Computed values

amorphous form of InGaZnO4, Zn atom (bonded to 5 O; 2.29 Å from the defect) at interstitial H (charge +1; as a hydroxyl; nearest metals Zn at 2.3 Å, Ga at 2.5 Å, Zn at 2.6 Å, Ga at 2.7 Å and Zn at 3.4 Å) / r2SCAN (remark: not checked against measurements; a learned potential made the glass; without the cell's charged background, about 0.2 eV higher per unit of positive charge; with the core hole its sign may differ) / initial-state zinc 1s core-electron binding energy minus its mean value in the film without defects: -0.08 eV / initial-state Zn 1s core-level binding energy shift relative to the same atom in the defect-free structure: 0.52 eV
a-In–Ga–Zn–O with cation ratio In:Ga:Zn = 5:1:6, Zn atom (bonded to 4 O; 2.42 Å from the defect) at interstitial H (charge -1; as a hydroxyl; nearest metals Zn at 2.4 Å, Zn at 2.5 Å, In at 2.5 Å, Zn at 2.5 Å and In at 2.9 Å) / r2SCAN (remark: not checked against measurements; a learned potential made the glass; metals trap two of the electrons, and in HSE06 such forms are almost never as stable as charge +1; includes a lasting rearrangement of the glass; without the cell's charged background, about 0.2 eV higher per unit of positive charge; with the core hole its sign may differ) / initial-state zinc 1s core-electron binding energy minus its mean value in the film without defects: 0.21 eV / initial-state Zn 1s core-level binding energy shift relative to the same atom in the defect-free structure: 0.07 eV